1. Na2DyTmS4 [P2/m]: DFT-r2SCAN electron mass (along b) 0.50 m_e, electron mass (at 4° from a) 0.51 m_e, electron mass (at 4° from the normal to the ab plane) 0.76 m_e
2. Hg(SeH)Br [Cm]: r2SCAN+rVV10 electron mass (along b) 0.17 m_e, electron mass (at 16° from the normal to the bc plane) 0.21 m_e, electron mass (at 16° from c) 0.84 m_e
3. BiWO4F [C2/m]: DFT-r2SCAN electron mass (at 7° from a) 1.4 m_e, electron mass (along b) 2.2 m_e, electron mass (at 7° from the normal to the ab plane) 6.2 m_e
4. NdSmO2Se [P3m1]: DFT-r2SCAN electron mass (in the ab plane) 0.57 m_e, electron mass (along c) 0.81 m_e